First-principles data

Compound & Symmetry & System & Method & Remark & Result \\
\hline
La₃CuSnS₇ & P6₃ & (101̄0) facet, outermost layer S, subsurface S and La, from the bulk band edges & DFT-HSE06 & - & ionization potential (IP) 6.12 eV \\
Y₀.₂₅Sc₀.₇₅VO₄ & I4₁/a & disordered solid solution & DFT-r2SCAN & - & average first-neighbour Y–O interatomic distance 2.33 Å; average first-neighbour Sc–O interatomic distance 2.24 Å \\
MgHgSe₂ & P4̄m2 & Hg-site vacancy (V(Hg)), at the chemical potential limit most favorable to the defect & r²SCAN+rVV10 with HSE06 band edges & further charges may be stable & formation energy for EF in the middle of the band gap 1.83 eV \\
Sr2PtHfO6 & P21/c & (001) surface, ending in 2 O over PtHf, from the bulk band edges & DFT-HSE06 & - & ionization potential (IP) 6.03 eV \\
Cu₂AlBS₄ & I4̄ & (110) facet, outermost layer S, subsurface CuAl, from the bulk band edges & DFT-HSE06 & - & ionization potential (IP) 6.25 eV \\
bulk 2H-tungsten diselenide & - & interstitial Mg diffusion, +2 charge state & DFT-HSE06 & - & migration barrier in the (0 0 1) plane 0.94 eV \\
Zn₃(AsO₄)₂ (zinc arsenate) & P2₁/c & Mo incorporated on the As sublattice (Mo(As)) & DD-RSH-CAM & - & E(+/0) - E_VBM 4.75 eV; donor ionization energy (+/0) 1.98 eV; acceptor ionization energy (0/-) 6.50 eV; E_CBM - E(0/-) 0.23 eV \\
Y₂CoF₈ & C2/m & (111) facet, outermost layer 2 F, subsurface F & r²SCAN+U & - & surface formation energy 0.40 J/m2 \\
MnTe₂ (manganese ditelluride) & P3̄m1 & - & r²SCAN+rVV10 & - & total DOS at the Fermi energy calculated with SOC 0.39 per eV per atom \\
4H-Ge & P63/mmc & Sb on Ge's site, site 4f at 1/3 2/3 0.16, in the growth that favours it most & r²SCAN with HSE06 band edges & - & formation energy for EF in the middle of the band gap 0.76 eV \\
LaCO & C2/m & (010) surface, ending in LaCO over LaCO & DFT-r2SCAN & - & outward displacement of the outermost O atoms relative to the slab centre -0.15 Å; outward displacement of the outermost La atoms relative to the slab centre -0.16 Å; outward displacement of the outermost C atoms relative to the slab centre 0.04 Å \\
Nd(SO₄)(OH) (neodymium hydroxysulfate) & P2₁/c & O-site vacancy (V(O)), 4e position (0.3, 0.67, 0.44), grown under conditions most conducive to this defect & r²SCAN with HSE06 band edges & - & energy of formation for net charge +2 with the electron chemical potential at the VBM -4.69 eV; energy of formation for net charge +1 with the electron chemical potential at the VBM -1.24 eV; energy of formation for net charge 0 with the electron chemical potential at the VBM 0.56 eV; energy of formation for net charge -1 with the electron chemical potential at the VBM 7.22 eV; energy of formation for net charge -2 with the electron chemical potential at the VBM 15.44 eV \\
Ba(PF6)F & P-1 & (01-1) surface, ending in F over F, F and P & DFT-r2SCAN & - & surface formation energy 0.20 J/m2 \\
monoclinic HfO2 & P21/c & In on Hf's site next to Y on Hf's site & DFT-r2SCAN & - & E(d = 4.54 Å) − E(nearest pair) for q = -2 (lowest found) -0.04 eV \\
Na2PdP2O7 & C2/c & N on O's site, site 4e at 0 0.53 0.25 & r²SCAN with HSE06 band edges & further charges may be stable & acceptor ionization energy (0/-) 1.84 eV; E_CBM - E(0/-) 1.86 eV \\
ZnB2O4 & C2/c & (010) surface, ending in Zn over 2 O, from the bulk band edges & DFT-r2SCAN & - & electron affinity 1.96 eV \\